Computed values

At the r2SCAN-D4//ωB97X-D3(BJ) level, the gas-phase silylation Rh(EtCp)(CO)2 + SiH4 → Rh(SiH3)(CO)2 + EtCpH (EtCpH: 1-ethylcyclopentadiene) (remark: not checked against measurements) shows a reaction enthalpy at 298 K of 136.7 kJ/mol.
At the r2SCAN-D4//ωB97X-D3(BJ) level, the gas-phase reaction TiCl4 + cyclo[CH2SiH2CH2SiH2] → Ti(CH2SiH2CH2SiH2Cl)Cl3 (second reactant: a molecular model of a carbosilane ring of two Si; surface modeled: a low-k organosilicate) (remark: not checked against measurements) shows a reaction enthalpy at 298 K of -33.6 kJ/mol.